Crystal, Space group, Theory, Formation energy [eV per atom]
CsKGa2O4, "Pbca, no. 61", r²SCAN+rVV10, -2.04